Computed values

We ran r²SCAN on Ca_Na in Mo3 Na1 Se3 (P6_3/m, No. 176) (on 1 of 4 sublattice sites) and found that its substitutional energy is -0.77 eV. When Mo_W (next to 3 S and 3 Te) in S2 Se1 Te1 W2 (P3m1, No. 156) (on 1 of 8 sublattice sites) is calculated with rev-vdW-DF2, the substitutional energy is -0.45 eV. When Sn substituting for Ga in Ga2Te5 (I4/m) (1 in 8) is calculated with PBE+D3(BJ) (remark: doubtful: it includes the strain energy of another functional's geometry), the substitutional energy is 0.78 eV. When Sb_Ge (next to 3 Si and 1 Sn) in C4 Ge2 Si5 Sn1 (R3, No. 146) (on 1 of 4 sublattice sites) is calculated with PET-MAD-S 1.6+D3(BJ) (machine-learned potential), the substitutional energy is 1.61 eV. We ran PBEsol on Mg substituting for Ga (next to 3 As and 1 Sb) in Ga3AsSb2 (P3m1) (1 in 12) and found that its substitutional energy is -0.15 eV. We ran r²SCAN+D4 on Br substituting for Te (next to 3 Sb) in InSbSTe2 (R3m) (1 in 14) (remark: doubtful: it includes the strain energy of another functional's geometry) and found that its substitutional energy is -0.75 eV. We ran PBE on S_Br in As1 Br2 Rb1 Sn2 (P-6m2, No. 187) (on 1 of 8 sublattice sites) (remark: doubtful: it includes the strain energy of another functional's geometry) and found that its substitutional energy is 0.95 eV. When Se_P in Ir1 La1 P1 (I4_1md, No. 109) (on 1 of 10 sublattice sites) is calculated with PET-MAD-S 1.6 (machine-learned potential), the substitutional energy is 0.26 eV.